According to r2SCAN+U+rVV10, triclinic CoAuF6(010) surface (space group P-1) (top layer F, then F and F, from the bulk band edges) has an E_vac − E_CBM of 7.41 eV. According to r2SCAN with HSE06 band edges, Sr on In's site in brownmillerite Sr2In2O5 (space group Ima2) (site 4b at 0.25 0.56 0.03, in the growth that favours it most) (remark: further charges may be stable) has a defect formation energy E^f for a mid-gap Fermi level of 0.75 eV. According to r2SCAN+rVV10 with HSE06 band edges, Se vacancy in Ag3InGa2Se6 (space group I-4) (site 8g at 0.23 0.26 0.12, in the growth that favours it most) (remark: further charges may be stable) has a defect formation energy E^f for a mid-gap Fermi level of 1.55 eV. According to r²SCAN, orthorhombic Ta5B6(131) surface (space group Cmmm) (top layer B, then TaB) has a Δz of surface B (positive away from the slab center) of -0.06 Å. According to r²SCAN, rhombohedral SrCu2Si(10-14) surface (space group R-3m) (top layer Cu, then SrSi) has a Δz of surface Cu (positive away from the slab center) of -0.20 Å. According to r2SCAN+rVV10, orthorhombic AsPO4 (space group Pnma) has an area-normalized exfoliation energy of 59.8 meV Å⁻², an exfoliation energy of 179 meV per atom, an ionisation energy of the monolayer of 9.10 eV, a monolayer electron affinity χ of 4.08 eV and a layer thickness between outermost atomic planes of 4.97 Å. At the HSE06 level, tetragonal ordered Ga0.5Al0.5P(112) surface (space group P-4m2) (top layer GaAlP2, then GaAlP2, from the bulk band edges) shows an E_vac − E_CBM of 3.71 eV. According to DD-RSH-CAM, a sulfur-on-selenium antisite in orthorhombic ordered CdSe0.25S0.75 (space group Pmn21) (remark: further charges may be stable) has a (0/2+) defect level above the top of the valence band of 0.08 eV and a (0/2+) defect level below the bottom of the conduction band of 2.53 eV. At the r²SCAN level, the (110) surface of Ca3GeN (space group Pm-3m) (ending in half a plane of Ca over CaGeN) shows a surface formation energy of 0.90 J m⁻². At the r²SCAN level, the (211) surface of BaMg4Sn2 (space group P42/mnm) (ending in Mg over MgSn) shows a Δz of surface Mg (positive away from the slab center) of -0.09 Å. At the r2SCAN with HSE06 band edges level, the strontium vacancy in monoclinic Sr2InTaO6 (space group C2/m) (remark: further charges may be stable) shows a (1-/2+) defect level above the top of the valence band of 0.93 eV, a (1-/2+) defect level below the bottom of the conduction band of 4.80 eV, a (2-/1-) defect level above the top of the valence band of 1.13 eV and a (2-/1-) defect level below the bottom of the conduction band of 4.59 eV. At the r2SCAN with HSE06 band edges level, europium at the gallium position in CuPt-ordered Ga0.5Al0.5As (space group R3m) (in the growth that favours it most) (remark: further charges may be stable) shows a defect formation energy E^f for a mid-gap Fermi level of 2.52 eV. According to r²SCAN, the (201) surface of Ce2NiB10 (space group Pbam) (ending in 2 B over B) has a Δz of surface B (positive away from the slab center) of -0.14 Å. At the DD-RSH-CAM level, an interstitial hydrogen atom in orthorhombic BaZn2O3 (space group Immm) shows a (1-/1+) defect level above the top of the valence band of 3.85 eV and a (1-/1+) defect level below the bottom of the conduction band of 0.56 eV. According to HSE06, tellurium at the antimony position complexed with beryllium at the gallium position in GaSb (gallium antimonide) (remark: shallow levels aren't counted) has an only stable charge state of 0 e. According to r²SCAN, a neutral O vacancy in TiSn2O4 (space group P42/mbc) (site 8g at 0.34 0.84 0.25, O-rich) has an E_form of 4.30 eV. According to CCSD(T) embedded in RPA+, diffusion of interstitial silicon in zinc-blende boron nitride (charge state 0) (remark: At the highest saddle the closed shell isn't the lowest electronic state; r2SCAN's value in the smaller cell, where this and the later corrections are taken, differs from the larger cell's by 0.22 eV; this method missed its lab check) has an energy barrier for migration in three dimensions of 6.12 eV. At the r2SCAN+U level, a random alloy of Ni0.625Mg0.375O (space group Fm-3m) shows a ⟨dNN(Ni–O)⟩ of 2.10 Å and a ⟨dNN(Mg–O)⟩ of 2.09 Å. At the r2SCAN+rVV10 level, a random substitutional alloy of Sn0.875Mn0.125S (space group Pnma) shows a ΔHf of -0.54 eV atom⁻¹. According to r2SCAN+rVV10, orthorhombic InAsSe (space group Pnma) has a ΔHf of -0.41 eV atom⁻¹. According to r2SCAN+rVV10, monoclinic ScVTe2O8 (space group P21/c) has a ΔHf of -2.16 eV atom⁻¹. At the r2SCAN with HSE06 band edges level, Li on Ca's site in BaCa2Si3O9 (space group P-1) (site 2i at 0.27 0.22 0.49, in the growth that favours it most) (remark: further charges may be stable) shows a defect formation energy E^f for a mid-gap Fermi level of 0.11 eV. At the PBE0 level, the indium vacancy complexed with silicon at the indium position in bixbyite indium(III) oxide (space group Ia-3) (remark: the host may rearrange around Si_In–v_In(+1)) shows a metastable (0/1+) defect level above the top of the valence band of 2.35 eV. According to r2SCAN with HSE06 band edges, aluminum at the silicon position in triclinic SrY2Si3O10 (space group P-1) (site 2i at 0.17 0.86 0.33) (remark: further charges may be stable) has a free-to-bound emission linewidth at 300 K (electron capture in charge state 0) of 0.81 eV.